DFT results

formula & case & functional & remark & 0 K thermochemical threshold energy [eV] \\
\hline
reaction Si(O)HBr(g) + e⁻ → Si(O)H⁺(g, rearranged) + Br⁻(g) + e⁻ & - & PBE0-D3(BJ)//ωB97X-D3(BJ) & not checked against measurements & 6.84 \\
gas-phase dissociative electron attachment e⁻ + SnEt2Cl2 → SnEt2Cl⁻ + Cl & - & PBE0-D3(BJ)//ωB97X-D3(BJ) & not checked against measurements & 1.84 \\
gas-phase dissociative electron attachment e⁻ + SnMe3(CF3) → SnMe2(CF3)⁻ + CH3 & - & PBE0-D3(BJ)//ωB97X-D3(BJ) & not checked against measurements & 0.69 \\
gas-phase dissociative ionization e⁻ + Ir(OMe)3 → Ir(OMe)2⁺ + OCH3 + 2 e⁻ & - & r²SCAN-D4//ωB97X-D3(BJ) & not checked against measurements & 10.05 \\
gas-phase ion-pair formation e⁻ + MnMe(CO)4 → Mn(CO)4⁺ + CH3⁻ + e⁻ & - & r²SCAN-D4//ωB97X-D3(BJ) & not checked against measurements; a ground state's spin is unsure & 10.10 \\
the gas-phase dissociative ionization e⁻ + acnac → CH3NCCHC(O)CH3⁺ + CH3 + 2 e⁻ & parent molecule: the neutral radical of the 4-methylamino-3-penten-2-onato ligand & ωB97M-V//ωB97X-D3(BJ) & not checked against measurements & 9.68 \\
gas-phase ion-pair formation e⁻ + CoCp(C2H4)2 → Co(C2H4)2⁺ + Cp⁻ + e⁻ & - & r²SCAN-D4//ωB97X-D3(BJ) & not checked against measurements & 7.57 \\
reaction ZnBr2(g) + e⁻ → ZnBr⁻(g) + Br(g) & - & PBE0-D3(BJ)//ωB97X-D3(BJ) & not checked against measurements & 1.65 \\
gas-phase ion-pair formation e⁻ + Te(NH2)(NEtMe) → Te(NH2)⁻ + NEtMe⁺ (rearranged) + e⁻ & - & PBE0-D3(BJ)//ωB97X-D3(BJ) & not checked against measurements & 5.51 \\
the gas-phase dissociative ionization e⁻ + Ag(N2) → Ag + N2⁺ + 2 e⁻ & - & PBE0-D3(BJ)//ωB97X-D3(BJ) & not checked against measurements & 15.75 \\
gas-phase dissociative electron attachment e⁻ + HfF(NMe2) → HfF⁻ + NMe2 & - & PBE0-D3(BJ)//ωB97X-D3(BJ) & not checked against measurements & 3.60 \\
the gas-phase dissociative ionization e⁻ + PCl2(SH) → PCl2 + SH⁺ + 2 e⁻ & - & B2GP-PLYP-D3(BJ)//ωB97X-D3(BJ) & not checked against measurements & 12.85 \\